- BeSnPAs in I2_12_12_1, orthorhombic, Bi incorporated on the Sn sublattice (BiSn), 1 in every 10 substituted: DFT-HSE06 (remark: doubtful) computed widest gap in the density of states around E_F 0.426 eV